First-principles data

r2SCAN gives Si4GeSn3 [Cmm2] a N(E) within ~0.2 eV of E_F of 0.016 states/eV per atom. revTPSS predicts that Sr2HfNbO6 [I4/m, tetragonal] has a N(E) within ~0.2 eV of E_F of 0.240 states/eV per atom. PBEsol predicts that TbCuIn [P-62m, hexagonal] has a N(E) within ~0.2 eV of E_F of 2.826 states/eV per atom, a spin polarisation of the electronic states near the Fermi level of -83.51 % and a maximum site-projected spin moment of 5.897 Bohr magnetons. LDA gives ordered Sn0.4Si0.6 [Imm2, orthorhombic] (+1% biaxial strain in the (100) plane, other dimensions held) a N(E) within ~0.2 eV of E_F of 0.051 states/eV per atom, an elastic strain energy of 2.719 meV/atom and a mean in-plane normal stress in the tension-positive convention of 1.617 GPa. PBEsol predicts that HFeSe2 [Pnnm] (+3% biaxial strain in the (100) plane) has a N(E) within ~0.2 eV of E_F of 0.435 states/eV per atom, a spin polarisation of the electronic states near the Fermi level of 12.56 % and a maximum site-projected spin moment of 0.762 Bohr magnetons. LDA predicts that Ta2TiW2C5 [C2/m, monoclinic] has a N(E) within ~0.2 eV of E_F of 0.335 states/eV per atom. MS2 predicts that a nanosheet of WReS4 (+2% uniaxial strain along a shortest lattice vector) has a N(E) within ~0.2 eV of E_F of 0.468 states/eV per atom. PBEsol gives ordered Li3P0.5As0.5 [P4/mmm, tetragonal] a N(E) within ~0.2 eV of E_F of 0.445 states/eV per atom.